First-principles data

monoclinic BaCa2Zn2 (P21/m) was studied in r²SCAN, where its mean atoms-in-molecules (AIM) basin volume for Ba equals 35.4 Å3, its mean atoms-in-molecules (AIM) basin volume for Ca equals 19.8 Å3 and its mean atoms-in-molecules (AIM) basin volume for Zn equals 46.6 Å3. monoclinic Li4MnIrO6 (C2) was studied in r2SCAN+U shifted to the HSE06 gap, where its computed onset energy in excess of the band gap E_g equals 0.20 eV, its E_onset (direct absorption, α = 10/μm) equals 2.84 eV, its 589 nm absorption coefficient due to k-conserving transitions equals 4.7 per μm and its ideal solar cell efficiency for a 0.5 μm thick absorber with direct absorption only equals 23.1 %. Within r2SCAN+rVV10, monoclinic C12H12O2 (P21/c) is found to have an electron effective mass m* of 1.90 m₀. tetragonal CaRh2PdC (P4/mmm) was studied in r²SCAN, where its absorption cross section per unit volume of a small sphere in water from 400 to 700 nm equals 17 μm²/μm³ and its absorption cross section per unit volume of a small sphere in water from 700 to 1350 nm equals 4.4 μm²/μm³. zircon-type ErAsO4 was studied in r²SCAN, where its atomic volume equals 12.8 Å3/atom. Within HSE06, triclinic TlWH2Cl8 (P-1) is found to have a computed band gap E_g of 1.16 eV. Within r²SCAN, La3MgAg2 (P4/mmm) is found to have a lanthanum 5d density of states at the Fermi energy per eV per lanthanum atom of 1.20, a lanthanum 4f density of states at the Fermi energy per eV per lanthanum atom of 0.10 and a silver 4d density of states at the Fermi energy per eV per silver atom of 0.065. Within r²SCAN, Ti3MoMn2 (P4/mmm) is found to have an elastic tensor component C11 of 152 GPa, an elastic tensor component C12 of 66.0 GPa, an elastic tensor component C13 of 73.4 GPa, an elastic tensor component C33 of 189 GPa, an elastic tensor component C44 of 24.1 GPa and an elastic tensor component C66 of 51.2 GPa. Within r²SCAN, V2RuSi (Ama2) is found to have a plasma frequency of 4.44 eV, a square root of the mean-square Fermi velocity of 4.24 ×10⁵ m/s, a resistivity–mean free path product (ρλ) of 10.8 ×10⁻¹⁶ Ω m², a minimum plasma energy ħω_p of 4.35 eV, a highest plasma frequency ω_p in any direction of 4.51 eV and a best-axis ρλ of 10.1 ×10⁻¹⁶ Ω m². Within r²SCAN, orthorhombic Y2Au (Pnma) is found to have an Y 4d electron count per atom (filled states) of 2.1, a mean energy of the filled yttrium 4d states measured from the Fermi level of -1.64 eV, an Au 5d electron count per atom (filled states) of 9.5 and a mean energy of the filled gold 5d states measured from the Fermi level of -5.07 eV. orthorhombic NH4AuBr3 (Pmc21) was studied in r2SCAN+rVV10, where its distance between the nearest nitrogen and hydrogen atoms equals 1.03 angstrom, its distance between the nearest hydrogen and bromine atoms equals 2.45 angstrom and its distance between the nearest gold and bromine atoms equals 2.46 angstrom. trigonal Ti3VS6 (P-31c) was studied in r²SCAN, where its elastic tensor component C11 equals 167 GPa, its elastic tensor component C12 equals 36.0 GPa, its elastic tensor component C13 equals 40.2 GPa, its elastic tensor component C33 equals 121 GPa, its elastic tensor component C44 equals 60.5 GPa and its elastic tensor component C15 equals 2.7 GPa. Within r2SCAN+U, CaFe(SO4)2 (C2/m) is found to have a Curie–Weiss θ of -7.4 K. CsK3Na2As2 (P3m1) was studied in r2SCAN+rVV10, where its in-plane electron effective mass m*_ab equals 0.16 m₀ and its effective electron mass in the c direction equals 0.20 m₀. monoclinic Cs3La2DyTe6 (C2/m) was studied in r2SCAN+rVV10 shifted to the HSE06 gap, where its RI (λ = 589 nm, ⊥ ab plane) equals 2.57, its refractive index n along [010] at λ = 589 nm equals 2.77 and its refractive index n_a at 589 nm equals 2.77. Within r²SCAN, monoclinic Ba2Sr4Ca5 (C2/m) (remark: metallic, and in good metals electrons carry most of the heat) is found to have a bulk-to-shear modulus ratio of 1.75, a longitudinal elastic wave velocity (v_l) of 3.05 km s⁻¹, a shear wave velocity of 1.74 km s⁻¹, a Debye velocity of 1.93 km s⁻¹, a θ_D of 153 K and a κ_ph,min of 0.26 W/m·K.